Within PET-MAD-S 1.6 (machine-learned potential), silver boride (Ag₂B) in No. 71 is found to have a bulk modulus B of 101 GPa. Within GGA-PBEsol, NaRhGa intermetallic in No. 129 is found to have a bulk modulus B of 36 GPa. Sr₄Po₃S in No. 221 was studied in GGA-PBEsol, where its bulk modulus B equals 35 GPa. MgNi2Ga in P63/mmc was studied in PET-OMat-S (machine-learned potential), where its bulk modulus B equals 96 GPa. SrLuCuSe₂S in No. 36 was studied in GGA-PBEsol, where its bulk modulus B equals 56 GPa. hafnium niobium vanadium carbide (HfNbV₂C₄) in No. 10 was studied in PET-OMat-S (machine-learned potential), where its bulk modulus B equals 256 GPa. Ti₃Os intermetallic in No. 71 was studied in GGA-PBEsol, where its bulk modulus B equals 170 GPa. YNiGa₂Al₄ intermetallic in No. 123 was studied in GGA-PBEsol, where its bulk modulus B equals 100 GPa. Within GGA-PBEsol, cesium yttrium indium iodide (CsYIn₂I₆) in No. 146 is found to have a bulk modulus B of 11 GPa. B₃AlP₃Sb in No. 8 was studied in GGA-PBEsol, where its bulk modulus B equals 122 GPa. Within PET-OMAD-S (machine-learned potential), ZrNbTi2Si4 in Pm is found to have a bulk modulus B of 149 GPa. barium strontium zinc germanide (BaSrZnGe) in No. 160 was studied in PET-OMat-S (machine-learned potential), where its bulk modulus B equals 21 GPa.